Calculated properties

compound & symmetry & system & theory & remark & result \\
\hline
bcc Mo & - & substitutional Co impurity (Co$_{\mathrm{Mo}}$), 1 out of 32 & DFT (PBEsol) & - & density of states N(E) averaged over approximately E$_F$ ± 0.4 eV 0.714 states/eV per atom; spin polarization around the Fermi energy -1.98 %; net spin magnetisation per cell 2.106 μ_B; highest spin moment of any atom 1.571 μ_B \\
frohbergite (FeTe$_2$) & - & Co substitutional on Fe (Co$_{\mathrm{Fe}}$), Co doping level: 12.5% & DFT-LDA & - & density of states N(E) averaged over approximately E$_F$ ± 0.4 eV 0.512 states/eV per atom \\
1T-TiSe2 & P-3m1 & neutral F interstitial, 27-atom cell & PBE+D3(BJ) & - & density of states N(E) averaged over approximately E$_F$ ± 0.4 eV 0.316 states/eV per atom \\
NbReSi & P$\bar{6}$2m, hexagonal & Hf substitutional on Nb (Hf$_{\mathrm{Nb}}$), Hf doping level: 16.7% & r²SCAN+rVV10 & - & density of states N(E) averaged over approximately E$_F$ ± 0.4 eV 0.471 states/eV per atom \\
Hf$_4$TiS$_2$Se$_8$ & P3m1, trigonal & neutral Ti on the Hf site (Ti$_{\mathrm{Hf}}$) (site 1 of 4), supercell of 45 atoms & r²SCAN+D3(BJ)-ATM & doubtful & density of states N(E) averaged over approximately E$_F$ ± 0.4 eV 0.095 states/eV per atom \\
W$_2$B & I4/mcm, tetragonal & neutral interstitial N (N$_{\mathrm{i}}$), supercell of 24 atoms & vdW-DF-cx & - & density of states N(E) averaged over approximately E$_F$ ± 0.4 eV 0.511 states/eV per atom \\
TiCoGe & P$\bar{6}$2m, hexagonal & - & DFT (PBEsol) & - & density of states N(E) averaged over approximately E$_F$ ± 0.4 eV 0.774 states/eV per atom; spin polarization around the Fermi energy 2.85 %; highest spin moment of any atom 0.129 μ_B \\
WMo$_3$STe$_7$ & Pm, monoclinic & neutral Te monovacancy (V$_{\mathrm{Te}}$) (site 4 of 7), supercell of 48 atoms & PBE+D3(BJ) & - & density of states N(E) averaged over approximately E$_F$ ± 0.4 eV 0.368 states/eV per atom \\